Computed values

Crystal	Space group	System	Method	Remark	Energy of substitution [eV]
CSiTi2 MAX phase	-	Bi_Si defect, 1 in 8	MACE-MPA-0 (machine-learned potential)	-	1.55
NbTi2SiC4	P3m1	N substituting for C (next to 3 Si and 1 Ti), 1 in 16	r2SCAN meta-GGA	-	-1.18
Ir2Ni3Cu3Al8	P4mm	Ag substituting for Cu (next to 8 Al, 1 Cu and 5 Ir), 1 in 6	r2SCAN+SOC	doubtful: it includes the strain energy of another functional's geometry	0.85
cadmium indate	I4_1/amd	Ag_Cd defect, 1 in 4	HSE06 hybrid DFT	doubtful: it includes the strain energy of another functional's geometry	3.73
Hf5S4Se4Te2	Cm	Bi substituting for Se (site 3 of 4), 1 in 8	HSE06+D3(BJ)	doubtful: it includes the strain energy of another functional's geometry	3.04
Ag3P11	Cm	Sn_P defect (site 5 of 7), 1 in 22	DFT (PBEsol)	-	0.67
LaScGa6	P4/mmm	Zn substituting for Ga (next to 8 Ga, 2 La and 2 Sc), 1 in 24	HSE06 hybrid DFT	-	0.29
Ga6P5Sb	Cm	In_Ga defect (site 1 of 4), 1 in 18	DFT (PBEsol)	-	0.35
hexagonal Mn3Sn	-	Ge_Sn defect, 1 in 6	HSE06 hybrid DFT	doubtful: it includes the strain energy of another functional's geometry	0.27
Ag2GeMnS4	I-4	P_S defect, 1 in 16	r2SCAN+rVV10	-	1.72
hexagonal CoGeMn	P6_3/mmc	Au_Mn defect, 1 in 12	r2SCAN meta-GGA	-	1.57
Ag4CuMg5	P4/mmm	Zn_Ag defect (8-fold site), 1 in 16	DFT (PBEsol)	-	0.34
Mg2SiO4	Fd-3m	Re substituting for Mg, 1 in 8	PET-OMat-S+D3(BJ) (machine-learned potential)	-	7.24
Zn3SSe2	Cc	As substituting for S, 1 in 6	r2SCAN meta-GGA	-	2.61
cubic scandium fluoride	-	Br_F defect, 1 in 24	r2SCAN+SOC	-	3.64
Zr2TiGeO8	Cmmm	S substituting for O (next to 1 Ge and 2 Zr), 1 in 32	SOGGA	doubtful: it includes the strain energy of another functional's geometry	4.40
INaO6Pb2	P2_1/c	N_O defect (site 3 of 3), 1 in 24	r2SCAN meta-GGA	-	4.73
MgHgSi2As4	I-4	Sb substituting for Si (site 2 of 2), 1 in 16	PET-MAD-S 1.6 (machine-learned potential)	-	1.15
Mg2AgGeTe4	I-42m	Sb substituting for Ge, 1 in 5	DFT (PBEsol)	-	0.22
zinc-blende cadmium sulfide	F-43m	Lu_Cd defect, 1 in 16	r2SCAN meta-GGA	doubtful	-1.87
Cu3Au-type Pt3Ti	-	Ge_Pt defect, 1 in 24	PET-MAD-S 1.6 (machine-learned potential)	-	1.35
Heusler FeCo2Ge	Fm-3m	Pd substituting for Fe, 1 in 8	MACE-MPA-0 (machine-learned potential)	-	0.51
Ga3Zn3Zr2	Pmmm	Si_Ga defect (next to 2 Ga, 6 Zn and 4 Zr), 1 in 12	r2SCAN+SOC	doubtful: it includes the strain energy of another functional's geometry	0.30
molybdenum mononitride	P3m1	Sc_Mo defect, 1 in 18	r2SCAN meta-GGA	-	-3.79